Calculated properties

At the HSE06, with r2SCAN's spin-orbit correction level, zinc-blende YN (wavelength: 266, thickness: 1000, diameter: 30, bias: 2, gap: HSE06, bands: semilocal) shows a calculated band gap in the photodiode of 3.04 eV. At the HSE06, with r2SCAN's spin-orbit correction level, orthorhombic BaThO₃ [Pnma] (wavelength: 193, thickness: 2000, diameter: 80, bias: 5, gap: HSE06, bands: semilocal) shows a calculated band gap in the photodiode of 5.10 eV.